crystal, space group, case, functional, result
Na2CoGeO4, Pc, -, r²SCAN+U and HSE06, stiffness coefficient c11 103 GPa; stiffness coefficient c12 42.9 GPa; stiffness coefficient c13 66.7 GPa; stiffness coefficient c22 109 GPa; stiffness coefficient c23 80.7 GPa; stiffness coefficient c33 121 GPa
RbVCl3, P6_3/mmc, at 300 K, r²SCAN+U+rVV10, lattice contribution to the thermal conductivity parallel to a 0.46 W m-1 K-1; lattice thermal conductivity along [010] 0.46 W m-1 K-1; lattice thermal conductivity along the c axis 2.9 W m-1 K-1